* methylated amorphous SiO2 with 2.8 Si-CH3/nm² and 1.4 OH/nm² (model of SiOCH), reaction O-H* + NiCp2 → O-Ni(C5H5)* + CpH (NiCp2 = bis(cyclopentadienyl)nickel), 10 Pa gas pressure, 1.45 nm² cell: transition-state theory on HSE06-D3(BJ)//r²SCAN+rVV10 (remark: r2SCAN+rVV10 missed its lab check on sticking probabilities; one patch of a glass that a learned potential made; the slab may have a lower form) Ea(from adsorbed state, 250 °C) in the Arrhenius rate law 0.76 eV, common logarithm of the forward reaction rate coefficient (per second, from the adsorbed state) at 250 °C 4.7, log kb (base 10, backward reaction, s⁻¹) at 250 °C 8.9, log10 of the fraction of impinging molecules that react at 250 °C -6.2
* clean (111) surface of copper, reaction [C4H3S]* + Ru(tmm)(CO)3 → [C4H3S]Ru(tmm)(CO)2* + CO (Ru(tmm)(CO)3 = tricarbonyl(trimethylenemethane)ruthenium) at a full inhibitor layer of thiophene (bound by thiophene → C4H3S* + ½ H2; 4.7 per nm²), less one molecule per cell,, 10 Pa gas pressure, 1.48 nm² cell: transition-state theory on optB88-vdW//r²SCAN+rVV10 (remark: not checked against measurements; an unconfirmed saddle; with estimated vibrations) Ea(from adsorbed state, 250 °C) in the Arrhenius rate law 1.99 eV, common logarithm of the forward reaction rate coefficient (per second, from the adsorbed state) at 250 °C -6.6, log kb (base 10, backward reaction, s⁻¹) at 250 °C 6.8, log10 of the fraction of impinging molecules that react at 250 °C -16.7